Q: What does HSE06 give for Hg2GeSnBi4 (space group I-4)?
A: The theoretical band gap is 0.00 eV.

Q: What does PBEsol give for AlAu2Pt (space group I4/mcm)?
A: The ΔH_f is -0.39 eV per atom.

Q: What does PET-OMAD-S (machine-learned potential) give for Hg2Cd3MgS6 (space group P3m1)?
A: The C44 is 13.40 GPa, the ν (Hill average) is 0.381, the polycrystalline P-wave velocity is 3.842 km s⁻¹, the isotropic aggregate V_S is 1.687 km s⁻¹ and the Debye temperature from elastic constants is 195.1 K.

Task: estimate the PET-MAD-S 1.6+D3(BJ) (machine-learned potential) result for GeHfO3 (space group R3m).
Answer: Hill shear modulus 49.14 GPa, aggregate Young's modulus Y (VRH) 131.7 GPa, C11 264.2 GPa, C12 154.3 GPa, C13 85.99 GPa and C33 145.7 GPa

Q: What does r2SCAN+rVV10+SOC give for TiLi2I6 (space group R-3)?
A: The harmonic average of the effective mass of holes over crystal directions is 0.504 m0.

Q: What does r2SCAN give for MnFeInGa (space group Pmmm) (-3% biaxial strain in the (010) plane, other dimensions held)?
A: The average nearest-neighbor distance is 2.697 Å, the smallest first-neighbour distance of indium is 2.697 Å and the longest In–X distance (X = first-shell neighbor) is 2.780 Å.

Task: estimate the PBEsol result for CaAl2O4 (monocalcium aluminate) (space group P2_1/m) (+2.4% [100] uniaxial strain, lateral dimensions fixed).
Answer: lowest zone-centre optic mode frequency (negative when imaginary) 137.7 1/cm, average ε_∞ 3.333 and n_avg (long-wavelength limit, mean over directions) 1.826
As measured, unstrained CaAl2O4 (P21/c) has a refractive index of 1.643 (at 589 nm).

Task: estimate the r2SCAN+SOC result for Sc4SiGeS2 (space group I-4m2) (at the lattice parameters of Y4SiGeS2).
Answer: density of states N(E) averaged over approximately E_F ± 0.2 eV 0.122 states/eV per atom

Task: estimate the PBEsol result for Ir2ZnGa (space group I4/mmm).
Answer: average volume per atom 13.5 A^3/atom

Q: What does r2SCAN give for BaLiAs (space group P-6m2)?
A: The average volume per atom is 27.1 A^3/atom.

Q: What does LDA give for ScCsS2 (space group P-3m1)?
A: The Hill shear modulus is 31.93 GPa, the aggregate Young's modulus Y (VRH) is 81.26 GPa, the C11 is 98.86 GPa, the C12 is 34.85 GPa and the C13 is 33.09 GPa.

Q: What does AM05 give for OsFeSrO6 (space group P312) (remark: doubtful)?
A: The average volume per atom is 13.1 A^3/atom.

Q: What does r2SCAN give for hexagonal molybdenum phosphide (+3% (11-20) biaxial strain, out-of-plane dimension fixed)?
A: The average nearest-neighbor distance is 2.500 Å, the smallest first-neighbour distance of phosphorus is 2.500 Å and the longest P–X distance (X = first-shell neighbor) is 2.518 Å.

Task: estimate the r2SCAN+SOC result for SnAu2Ag3 (space group C2).
Answer: average volume per atom 18.2 A^3/atom

Q: What does revTPSS give for Zn2KRbSb2 (space group P-3m1)?
A: The CBM effective mass is 0.06 m0.

Task: estimate the PBEsol result for TiNbNi (space group Fmmm).
Answer: lowest zone-centre optic mode frequency (negative when imaginary) 121.8 1/cm, electron-phonon mass enhancement parameter λ 0.560 and electron mean free path λ (300 K) 2.148 nm